When the transition state of the gas-phase protolysis Mo(OH)2F4 + H2O → Mo(OH)3F3 + HF (singlet path) is calculated with ωB97X-D3(BJ), the distance between the H and F atoms of the bond being made is 1.08 angstrom and the H–F Mayer bond order (forming bond) is 0.58.